Calculated properties

rev-vdW-DF2 predicts that InAlB₂N₄ in P6̄m2, No. 187 has a volume of 12.7 Å³/atom. DFT-PBE gives α-CaAlF₅ in C2/c, No. 15 a mean electron effective mass of 0.57 m_e. PBE+U gives cubic perovskite RbZnF₃ in Pm3̄m, No. 221 a computed band gap of 4.75 eV. PBE+D3(BJ) predicts that Ba₂AuInCl₈ in P4mm, No. 99 has a density of 4.153 g/cm³, a mean distance to the nearest neighbour of 2.719 Å, a lattice constant a of 5.012 Å, a lattice constant c of 13.85 Å and a mean distance from the In site to its 5 nearest neighbours of 2.525 Å.